{"compound": "AlGe", "space_group": "P-1, #2", "method": "r2SCAN meta-GGA", "enthalpy of formation [eV atom⁻¹]": 0.1}
{"compound": "DyAlO3", "space_group": "Pnma, #62", "method": "r2SCAN meta-GGA", "enthalpy of formation [eV atom⁻¹]": -3.7, "observed": "formation enthalpy -1794.6 kJ/mol, or -3.72 eV/atom (perovskite, 298 K)"}
{"compound": "Y2Sn3Sb", "space_group": "Amm2, #38", "method": "r²SCAN+rVV10", "enthalpy of formation [eV atom⁻¹]": -0.8}
{"compound": "HfMoTc", "space_group": "Cmcm, #63", "method": "r²SCAN+rVV10", "enthalpy of formation [eV atom⁻¹]": -0.3}
{"compound": "Hg2CdTe2Se", "space_group": "Cmc2_1, #36", "method": "HSE06+D3", "enthalpy of formation [eV atom⁻¹]": -0.3}
{"compound": "Ti2Zn3Al3", "space_group": "Pmmm, #47", "method": "r²SCAN+rVV10", "enthalpy of formation [eV atom⁻¹]": -0.4}
{"compound": "KScS2", "space_group": "P63/mmc", "method": "r²SCAN+rVV10", "enthalpy of formation [eV atom⁻¹]": -2.1}
{"compound": "La3Cu2", "space_group": "I4/mmm", "method": "r2SCAN meta-GGA", "enthalpy of formation [eV atom⁻¹]": -0.1}